First-principles data

We ran r2SCAN with HSE06 band edges on P on Si's site in HfSiO4 in I41/amd (remark: a further charge may be stable; this method missed its lab check) and found that its most positive thermodynamically stable charge state is 1 e and its lower end of the stable charge-state range is -1 e.
When single W atom on freestanding 1H-MoTe2 monolayer with an Te divacancy formed by removing the top and bottom Te atoms of one column is calculated with r2SCAN+rVV10 (remark: this method missed its lab check), the Eb at the lowest-energy site, relative to the free atom (positive = bound) is 6.06 eV, the relative energy of the deepest site (zero: W atom in its bulk) is 2.29 eV and the ΔE_min (ref. adatom on pristine sheet) is -4.42 eV.
When Al(C2H5)(EtCp) adsorbed on Al/Ir-terminated IrAl(110) is calculated with rev-vdW-DF2 (remark: this method missed its lab check), the energy of formation from Al(s), CH4(g) and H2(g) is 5.11 eV.
When gaseous WF5(NEt2)⁻ (doublet, anion of: (diethylamido)pentafluorotungsten) is calculated with ωB97X-D3(BJ), the Hirshfeld partial charge on tungsten is 0.67 e, the algebraically smallest Hirshfeld charge of an individual fluorine atom is -0.34 e, the most positive Hirshfeld charge on a single F atom is -0.26 e, the Hirshfeld charge of the diethylamido group is -0.26 e, the Hirshfeld spin population ρ_spin(W) is 0.79 and the minimum F atomic spin population (Hirshfeld) is 0.03.
When rutile TiO2 ((101) film at -0.5% biaxial strain, space group P21/c, the ideal rutile cell's axes) is calculated with DFT (LDA) (remark: not checked against measurements), the a is 4.541 angstrom, the unit cell parameter b is 4.529 angstrom, the c-axis length is 2.923 angstrom, the unit-cell volume per formula unit (V/Z) is 30.05 Å^3 and the maximum angular distortion of the unit cell from 90° is 0.5 °.
We ran RPBE//rev-vdW-DF2 on AlCl4* on Al/Rh-terminated RhAl(110) (remark: the same calculation in rev-vdW-DF2 missed its lab check; some starts fell apart, so it may be short-lived) and found that its energy of formation from Al(s), HCl(g) and H2(g) is -4.34 eV.
When wurtzite GaN with 16.7% Y on the cation sublattice ((0001) film, -1% epitaxial strain, one Ga40Y8N48 SQS supercell) is calculated with r2SCAN+rVV10, the mean Born effective charge of gallium at right angles to the c axis is 2.65 e, the mean Z*∥(Ga), parallel to c is 2.77 e, the mean Born effective charge of yttrium at right angles to the c axis is 3.25 e, the mean Z*∥(Y), parallel to c is 3.46 e, the mean Born effective charge of nitrogen at right angles to the c axis is -2.75 e and the mean Z*∥(N), parallel to c is -2.88 e.
When the gas-phase dissociative electron attachment e⁻ + GeH2(OH)2 → GeH2(OH) + OH⁻ is calculated with r2SCAN-D4//ωB97X-D3(BJ) (remark: not checked against measurements), the 0 K thermochemical limit for the reaction is 2.66 eV.
When gaseous Zr(OMe)2 (name: dimethoxozirconium) is calculated with PBE0-D3(BJ)//ωB97X-D3(BJ) (remark: a ground state's spin is unsure), the E(triplet) − E(singlet) is -0.04 eV.
When antipolar orthorhombic (Pbca) HfO2 with Zr on 50% of the cation sites (stress-free, one quasi-random Hf16Zr16O64 cell) is calculated with HSE06 on r2SCAN+rVV10 geometries, the theoretical band-gap energy (counting any defect levels) is 5.65 eV.
We ran PBE0-D3(BJ)//ωB97X-D3(BJ) on gaseous RhF2(OH) (name: difluoro(hydroxo)rhodium) and found that its E(singlet) − E(triplet) is 0.33 eV.
We ran RPBE on P at the Σ3 (112)[1-10] symmetric tilt grain boundary in bcc Mo (one solute atom per 0.73 nm²) (remark: the same calculation in r2SCAN missed its lab check) and found that its solute binding energy at the most stable site relative to a substitutional site in bulk Mo, negative if bound is -0.43 eV.
When the molybdenum interstitial (Mo_i) in monoclinic HfO2 in P21/c (charge -1, spin 1/2, about C1 symmetry, nucleus: O with 3 Hf at 2.12 to 2.17 Å and 1 Mo at 2.14 Å, 2.14 Å from the atom with the most spin) is calculated with DFT-HSE06, the isotropic hyperfine parameter a for ¹⁷O is -0.80 MHz, the ¹⁷O axial hyperfine parameter b with A∥ = a + 2b is -5.05 MHz, the ¹⁷O quadrupolar coupling constant CQ is 2.27 MHz, the EFG asymmetry parameter η is 0.87, the Voronoi atomic spin population ρ is 0.041 electrons and the p-orbital spin population in the atom's PAW sphere is 0.015 electrons.
When a supported Co_6 cluster on a single layer of WSe2 (lowest-energy geometry found, no chemical reaction with the support) is calculated with DFT-PBEsol (remark: the same calculation in r2SCAN+rVV10 missed its lab check; rests on an intact structure that is metastable against reacting with the surface), the binding energy per atom relative to isolated adatoms (positive = bound) is 0.97 eV, the energy to remove one atom from the cluster as an isolated adatom is 2.15 eV, the energy per atom above the bulk-metal reference is 2.15 eV, the Eb/n relative to isolated gas-phase atoms (positive = bound) is 3.67 eV, the dissociation energy into adsorbed 4-atom and 2-atom clusters is 1.96 eV and the dissociation energy into adsorbed 3-atom and 3-atom clusters is 3.45 eV.
We ran DFT-HSE06 on the Σ9 (111)/(-1-15)[1-10] asymmetric tilt grain boundary in diamond-cubic C (remark: not checked against measurements; the boundary was relaxed in a higher electronic state) and found that its GBE (grain boundary energy) is 3.506 J/m².
When gaseous Cu2(C9H19N2O)2 in the saturated vapor over solid Cu2(C9H19N2O)2 (C9H19N2O has SMILES CCOC(=NC(C)C)[N-]C(C)C) (molecular solid, space group: P21/c, formula units per primitive cell: 2) is calculated with PBE0-D4//rev-vdW-DF2 (remark: the same calculation in rev-vdW-DF2 missed its lab check on differences between like compounds; melting and decomposition are ignored; this method overstates metal-organics' vapor pressures, on average over tenfold; a very soft mode may overstate the entropy and pressure), the vapor mole fraction yi at P_sat = 1 Torr is 1.
When the reaction O-[C3H9Si]* + Ru(acac)3 → O-Ru(acac)2* + [C3H9Si]acac (Ru(acac)3 = tris(acetylacetonato)ruthenium) at a full inhibitor layer of (dimethylamino)trimethylsilane (bound by SiMe3(NMe2) + H* → SiC3H9* + C2H7N; 0.7 per nm²) on methylated amorphous SiO2 with 2.8 Si-CH3/nm² and 1.4 OH/nm² (model of SiOCH) (1.45 nm² surface unit cell) is calculated with HSE06-D3(BJ)//r2SCAN+rVV10 (remark: not checked against measurements; one patch of a glass that a learned potential made; the slab may have a lower form), the adsorbed-product state energy with respect to the isolated reactants is 1.00 eV and the overall energy change of reaction from isolated reactants to isolated products is 1.95 eV.
When tungsten hopping between interstitial positions in diamond-cubic Ge in Fd-3m (path: the lowest for long-range travel, charge 0) is calculated with DFT-HSE06 (remark: a change of spin could lower the barrier; a rival form or path lies close; the same calculation in r2SCAN missed its lab check), the volume of migration, defined as +∂Em/∂p is 19.5 Å^3, the rate of change of the diffusion barrier with equibiaxial tensile strain in the (001) plane, lowest value over orientations is -118 meV/%, the rate of change of the diffusion barrier with equibiaxial tensile strain in the (001) plane, highest value over orientations is -108 meV/%, the (∂Em/∂ε)_min over orientations, uniaxial stress along [110], tension positive is -81 meV/% and the (∂Em/∂ε)_max over orientations, uniaxial stress along [110], tension positive is -35 meV/%.
When an isolated neutral Mg–Sc atom pair (lowest state found, E(AB) − E(A) − E(B)) is calculated with scalar-relativistic PBE0 (remark: not checked against measurements), the interatomic potential at 1.6 Å is 8.352 eV, the interatomic potential at 1.8 Å is 4.673 eV, the interatomic potential at 2 Å is 2.557 eV, the interatomic potential at 2.2 Å is 1.296 eV, the interatomic potential at 2.4 Å is 0.591 eV and the interatomic potential at 2.6 Å is 0.250 eV.
We ran LAK on r2SCAN geometries on an O atom (bonded to 2 In and 2 Zn; 3.39 Å from the defect) at an O vacancy (charge +2; the missing O was bonded to 4 Zn; nearest metals Zn at 2.4 Å, Zn at 2.5 Å, Zn at 2.6 Å, Zn at 2.6 Å and Zn at 3.3 Å) in In-Zn-O in the amorphous phase (In:Zn at. ratio 1:3) (remark: such values missed their lab check; a learned potential made the glass; includes a lasting rearrangement of the glass) and found that its nuclear quadrupole coupling constant C_Q of ¹⁷O is 2.00 MHz.
We ran DFT-HSE06 on La2Zn5Sn intermetallic in Cmcm (at the r2SCAN equilibrium geometry, lattice constants ordered a < c < b) and found that its ballistic conductance per unit area across the (001) plane is 0.270 ×10¹⁵ S/m², its ballistic conductance per unit area across the (100) plane is 0.346 ×10¹⁵ S/m², its ballistic conductance per unit area across the (010) plane is 0.189 ×10¹⁵ S/m², its ballistic conductance per unit area across the (110) plane is 0.338 ×10¹⁵ S/m², its ballistic conductance per unit area across the (101) plane is 0.332 ×10¹⁵ S/m² and its ballistic conductance per unit area across the (011) plane is 0.256 ×10¹⁵ S/m².
When a Br atom (in Br3Si; bonded to Si, and to Cu of the surface; one of 2 alike) of reacted SiBr4 (split into Br3Si (on Cu) and Br (on Cu)) on bare (111)-oriented copper surface (areal coverage of 1.14 per square nanometer) is calculated with r2SCAN ΔSCF on r2SCAN+rVV10 geometries (remark: its lab check passed, but had no case like this; other products may be lower), the Br 3d5/2 core-level binding energy (CLBE, Fermi-level reference, aligned to one measured peak) is 69.05 eV.
When an O atom (bonded to 2 In and 1 Ga; 3.22 Å from the defect) at interstitial H (charge -1; as a hydroxyl; nearest metals Ga at 2.3 Å, In at 2.7 Å, Ga at 2.9 Å, In at 2.9 Å and Ga at 2.9 Å) in non-crystalline In–Ga–Zn oxide with [In]:[Ga]:[Zn] = 2:2:1 is calculated with DFT-r2SCAN (remark: not checked against measurements; a learned potential made the glass; metals trap two of the electrons, and in HSE06 such forms are almost never as stable as charge +1; without the cell's charged background, about 0.2 eV higher per unit of positive charge; with the core hole its sign may differ), the initial-state O 1s binding energy relative to the average for oxygen in the defect-free film is -0.11 eV and the O 1s binding energy shift in the initial-state approximation, relative to the same atom without the defect is -0.03 eV.
We ran r2SCAN+rVV10 on r2SCAN geometries on an Sn atom dissolved interstitially in amorphous Al2O3 (net charge +2, mean of the cells) (remark: not checked against measurements; a learned potential made the glass; a lower path may be missing) and found that its overall barrier to travel 10 Å from the most stable position is 4.59 eV.
When one H2 molecule on free-standing pristine monolayer InSe is calculated with r2SCAN+rVV10 (remark: r2SCAN+rVV10 missed its lab check on the few such cases measured), the relative energy of the membrane-crossing TS (free gas + sheet = 0) is 1.70 eV, the adsorption energy E_ads in the physisorbed state (negative when bound) is -0.032 eV, the potential energy at the intrapore minimum (free-gas limit taken as zero) is 0.54 eV, the penetration barrier relative to the physisorption minimum is 1.73 eV and the overall permeation barrier measured from the well inside the opening is 1.15 eV.
When the polar Pca2₁ phase of HfO2 with 12.5 cat.% In and 12.5 cat.% Nb (mechanically free, single Hf24In4Nb4O64 SQS, monodomain, long axis as 1, polarization as 3, sign of P taken from the fluorite reference) is calculated with DFT (LDA) (remark: not checked against measurements), the piezoelectric modulus d33 is -2.7 pm/V, the piezoelectric modulus d31 is -3.6 pm/V, the piezoelectric modulus d32 is -1.4 pm/V, the piezoelectric modulus d15 is -2.9 pm/V, the piezoelectric modulus d24 is 8.1 pm/V and the d33,f of a substrate-clamped film along the c axis is -4.27 pm/V.
When a beryllium-for-gallium substitution (Be_Ga) in zincblende GaAs in F-43m (charge state -1, free-carrier scattering neglected, defect concentration 1 × 10²⁰ cm⁻³) is calculated with HSE06 (partly with r2SCAN force constants) + T-matrix and Boltzmann transport (remark: the same calculation in r2SCAN missed its lab check on dopants that give free carriers; the defect's scattering is probably a little low), the LTC at 300 K with the defect modelled solely by changes in interatomic force constants is 42.2 W/m·K.
We ran rev-vdW-DF2 on SiH2Cl2(ads) → SiHCl2(ads) + H(ads) on C54 TiSi2(111) (Si termination, N(CH3)2 precoverage 3.7 nm⁻²) (1.36 nm² surface supercell) (remark: this method missed its lab check on clean surfaces' barriers; the layer rearranges into a higher form than its reference, and a lower one may exist) and found that its Ea of the reverse step, with the products adsorbed apart as the reference is 0.84 eV and its saddle-point energy with respect to the gaseous reactant is 0.02 eV.
When an adlayer of dmap on Ni-terminated δ-Ni2Si(100) (axes b < a < c) (1.57 nm² cell, dmap: 1-dimethylamino-2-propoxide) is calculated with optB88-vdW//rev-vdW-DF2 (remark: not checked against measurements), the average formation energy ΔE_form per adsorbed species at 0.6 adsorbates/nm², with gaseous CH4, H2O, NH3 and H2 as references is 2.34 eV, the average formation energy ΔE_form per adsorbed species at 1.3 adsorbates/nm², with gaseous CH4, H2O, NH3 and H2 as references is 2.39 eV, the average formation energy ΔE_form per adsorbed species at 1.9 adsorbates/nm², with gaseous CH4, H2O, NH3 and H2 as references is 2.49 eV, the average formation energy ΔE_form per adsorbed species at 2.5 adsorbates/nm², with gaseous CH4, H2O, NH3 and H2 as references is 2.86 eV and the average formation energy ΔE_form per adsorbed species at 3.2 adsorbates/nm², with gaseous CH4, H2O, NH3 and H2 as references is 3.10 eV.
We ran ωB97M-V/SMD//B3LYP-D4 with no outer waters on the uncharged aqueous species [Ge(H2PO4)2(OH)2(H2O)] (trigonal bipyramidal, singlet, ligand bound by 2 phosphoryl O, protonated at phosphoryl O ×4; ligand, in any protonation state: phosphate) and found that its lowest Wiberg bond order from Ge to the ligand's phosphoryl O is 0.56, its highest Wiberg bond order from Ge to the ligand's phosphoryl O is 0.60, its minimum germanium–hydroxide Wiberg bond index is 0.77, its maximum Ge–OH Wiberg bond index is 0.82 and its Ge–OH2 Wiberg bond index is 0.34.
When the gas-phase dissociative ionization e⁻ + HfCl2(OMe)2 → HfCl(OMe)2 + Cl⁺ + 2 e⁻ is calculated with r2SCAN-D4//ωB97X-D3(BJ) (remark: not checked against measurements), the 0 K thermochemical limit for the reaction is 18.35 eV.
When H2S on an otherwise clean Ti(0001) surface (coverage 0.84 per nm², reacted: split into S (on Ti) and 2 × H (on Ti), 2 S-H bonds opened) is calculated with r2SCAN+rVV10 (remark: this method missed its lab check; the slab's magnetism is unchecked; the slab's magnetism is probably much exaggerated; other products may be lower), the ΔE_ads, reactive, from the gas phase (exothermic < 0) is -5.91 eV.